Calculated properties

tetragonal intermetallic TiNbMo<sub>2</sub> [No. 123], Fe<sub>Mo</sub> center, site fraction 1/16; PBEsol; density of states N(E) averaged over approximately E<sub>F</sub> ± 0.4 eV: 1.075 states/eV per atom
Ag2SnSbTe4 [P2/m], Bi substituting for Sb, 1 in 4; optB88-vdW; density of states N(E) averaged over approximately E<sub>F</sub> ± 0.4 eV: 0.336 states/eV per atom